First-principles data

With r²SCAN, we obtain for V2MnCoIr2Ga2 (P-4m2) a plasma frequency of 3.11 eV, a rms Fermi velocity of 3.13 ×10⁵ m/s, a resistivity times mean free path of 16.6 ×10⁻¹⁶ Ω m², a lowest plasma frequency of 2.91 eV, a highest plasma frequency of 3.21 eV and a resistivity times mean free path along best axis of 15.2 ×10⁻¹⁶ Ω m².
Calculations on ScRu4B4 (I41/acd) with r²SCAN yield a field gradient Vzz (Sc) of -2.54 ×10²¹ V/m², a field gradient's asymmetry (Sc) of 0.17, a quadrupole coupling size (Sc) of 13.5 MHz, a highest NQR line (Sc) of 2.89 MHz, a field gradient Vzz (Ru) of -6.18 ×10²¹ V/m² and a field gradient's asymmetry (Ru) of 0.70.